When FeB-type titanium monosilicide [Pnma, #62] is calculated with hybrid DFT (HSE06), the calculated band gap is 0.00 eV. In experiments on it, the band gap is 0 eV (metallic, no gap).
We ran DFT (r2SCAN) on Ti6AgAu [F4132] (2 + 2 superlattice) and found that its calculated band gap is 0.00 eV.
We ran DFT-PBEsol on B₂AsP [P4̄m2, #115] (2/2 superlattice) and found that its volume is 12.6 Å³/atom.
We ran hybrid DFT (HSE06) on ZrRb₂Br₆ [Fm3̄m, #225] and found that its calculated band gap is 3.94 eV.